{"compound": "PdIr7Si4", "space_group": "I-42m", "method": "HSE06", "density of states within about 0.4 eV of the Fermi level [states/eV per atom]": 0.428, "shear modulus (Hill average) [GPa]": 71.61, "Young's modulus (Hill average) [GPa]": 197.3, "elastic constant C11 [GPa]": 509.8, "elastic constant C12 [GPa]": 149.4, "elastic constant C13 [GPa]": 145.4}
{"compound": "InGaAlAs3", "space_group": "Cc", "system": "cell parameters taken from InGaAlP3", "method": "r²SCAN", "mean distance to the nearest neighbour [Å]": 2.395, "mean distance from the As site to its 4 nearest neighbours [Å]": 2.431}
{"compound": "TlInZnSiTe4", "space_group": "I222", "system": "+1% uniaxial strain along [100]", "method": "SevenNet-l3i5 (machine-learned potential)", "remark": "without LO-TO splitting", "highest zone-center phonon [cm-1]": 326}
{"compound": "InGaS3", "space_group": "Cmc2_1", "system": "-0.75% equibiaxial strain in (010)", "method": "rVV10", "lowest optical phonon at the zone centre (negative if imaginary) [cm⁻¹]": 39.20}
{"compound": "Sr3BeN2O", "space_group": "P4/mmm", "method": "r²SCAN", "lowest optical phonon at the zone centre (negative if imaginary) [cm⁻¹]": 81.18, "mean lattice thermal conductivity at 300 K [W/(m K)]": 5.472, "lattice thermal conductivity across the c axis at 300 K [W/(m K)]": 6.538, "lattice thermal conductivity along the c axis at 300 K [W/(m K)]": 3.339, "mean lattice thermal conductivity at 300 K with a single isotope of each element [W/(m K)]": 5.488}
{"compound": "rock-salt BaO", "space_group": "Fm-3m", "method": "HSE06", "calculated smallest direct gap [eV]": 3.276, "experimental value": "smallest direct gap = 3.98 eV (NaCl type, single crystal, 2 K, direct gap at X point)"}
{"compound": "LiNi2P2", "space_group": "I4/mmm", "system": "+4.5% equibiaxial strain in (001)", "method": "r²SCAN", "remark": "without LO-TO splitting", "highest zone-center phonon [cm-1]": 441}
{"compound": "Sc2TeSe3", "space_group": "P-4m2", "method": "vdW-DF-cx", "formation energy [eV/atom]": -1.24}
{"compound": "LaTlSSe", "space_group": "R3m", "method": "PET-OMat-S (machine-learned potential)", "volume [Å³/atom]": 31.3}
{"compound": "BaNiS3", "space_group": "P63/mmc", "method": "r²SCAN", "density of states within about 0.2 eV of the Fermi level [states/eV per atom]": 0.158}
{"compound": "Hf4AuGeN2", "space_group": "P-6m2", "method": "OFR2", "density of states within about 0.2 eV of the Fermi level [states/eV per atom]": 0.360}
{"compound": "CaF2-type CoSi2", "method": "SCAN", "density of states within about 0.4 eV of the Fermi level [states/eV per atom]": 0.300}
{"compound": "SnSi3O8", "space_group": "Immm", "method": "r²SCAN", "volume [Å³/atom]": 8.9}
{"compound": "ScInZnSe3", "space_group": "Cmcm", "method": "TM", "formation energy [eV/atom]": -0.99}
{"compound": "PbSnSSe", "space_group": "P2/m", "system": "-1.6% equibiaxial strain in (010)", "method": "MACE-MPA-0 (machine-learned potential)", "lowest optical phonon at the zone centre (negative if imaginary) [cm⁻¹]": -70.68}
{"compound": "Y4ZrTa3As4", "space_group": "C2/m", "method": "GGA-PBEsol", "remark": "doubtful", "density of states within about 0.4 eV of the Fermi level [states/eV per atom]": 0.685, "energy of mixing from YZrAs and YTaAs in the I4/mmm structure [meV/atom]": 8.598}
{"compound": "Co6In2CN", "space_group": "Fm-3m", "method": "MACE-MPA-0 (machine-learned potential)", "volume [Å³/atom]": 11.3}
{"compound": "Ca4SeTe3", "space_group": "Cmmm", "system": "+1.5% uniaxial strain along [010]", "method": "SevenNet-l3i5 (machine-learned potential)", "volume [Å³/atom]": 31.4}
{"compound": "SrSiAs2", "space_group": "I-42d", "method": "HSE06", "formation energy [eV/atom]": -0.71}
{"compound": "HfScSi", "space_group": "Ima2", "method": "PET-OMat-S (machine-learned potential)", "volume [Å³/atom]": 19.3}
{"compound": "Al4NAs2P", "space_group": "I-4", "method": "LDA", "volume [Å³/atom]": 17.9}
{"compound": "paramontroseite VO2", "space_group": "Pnma", "method": "LDA", "magnetic moment [μB/atom]": 0.33}
{"compound": "BaRh2GeAs", "space_group": "I4mm", "system": "+1.5% equibiaxial strain in (001)", "method": "HISS+SOC", "volume [Å³/atom]": 21.5}
{"compound": "CsKH2O2", "space_group": "P1", "method": "TASK", "calculated band gap [eV]": 6.55}
{"compound": "Sc2AuIn", "space_group": "P4/mmm", "method": "r²SCAN+SOC", "formation energy [eV/atom]": -0.73}
{"compound": "RbYF4", "space_group": "P4/mmm", "method": "r²SCAN", "volume [Å³/atom]": 16.2}
{"compound": "Ga5Sb2As3", "space_group": "I-4m2", "method": "r²SCAN", "volume [Å³/atom]": 25.1}
{"compound": "Ni2PdIn", "space_group": "P4/mmm", "system": "cell parameters taken from Ni2AuIn", "method": "GGA-PBEsol", "remark": "without LO-TO splitting", "highest zone-center phonon [cm-1]": 225}
{"compound": "MoSi2-type Ti2Pd", "method": "PBEsol+DMFT", "largest lasting moment of a d shell in the paramagnet [μB]": 0.103, "largest instantaneous moment of a d shell [μB]": 1.664, "mass enhancement of the quasiparticles": 1.174}
{"compound": "NbIrSi", "space_group": "F-43m", "method": "PBE0+SOC", "calculated band gap [eV]": 1.79}
{"compound": "Hf5SnSe12", "space_group": "F222", "method": "HSE06", "electron effective mass [m_e]": 0.52}
{"compound": "MgY2", "space_group": "P4/mmm", "method": "HSE06", "density of states within about 0.2 eV of the Fermi level [states/eV per atom]": 1.040}